First-principles data

Calculations on Hf5ScRu4Ga2 (space group I4/mmm) with r2SCAN+D3(BJ) yield a ΔH_f of -0.70 eV atom⁻¹.
With vdW-DF-cx, we obtain for CaMg3H4As4 (space group P2) a ΔH_f of -0.39 eV atom⁻¹.
Calculations on SrC6 (space group R-3m) with PET-OMat-S (machine-learned potential) yield a ΔH_f of -0.15 eV atom⁻¹.
Calculations on BaSnSeO6 (space group P312) with DFT-PBEsol yield a ΔH_f of -1.63 eV atom⁻¹.
With DFT-PBEsol, we obtain for Ti3NbMoAl3 (space group P4mm) a ΔH_f of -0.21 eV atom⁻¹.
Calculations on NdNi4In (space group F-43m) with MACE-MPA-0 (machine-learned potential) yield a ΔH_f of -0.32 eV atom⁻¹.
Calculations on MgY2Ag (space group P4mm) with DFT-PBEsol yield a ΔH_f of -0.13 eV atom⁻¹.
With DFT-r2SCAN, we obtain for Mo3Ir2Cu3 (space group Amm2) (remark: doubtful: it includes the strain energy of another functional's geometry) a ΔH_f of 0.15 eV atom⁻¹.
Calculations on Ti4TaAg3Al2 (space group P4mm) with DFT-r2SCAN yield a ΔH_f of -0.09 eV atom⁻¹.
Calculations on ZrPt4Sn (space group F-43m) with DFT (LDA) yield a ΔH_f of -0.55 eV atom⁻¹.
Calculations on Zr6NiGa2 (space group P-62m) with DFT-r2SCAN yield a ΔH_f of -0.46 eV atom⁻¹.
With DFT-PBEsol, we obtain for ordered HgSe0.5S0.5 (space group C2/m) a ΔH_f of -0.12 eV atom⁻¹.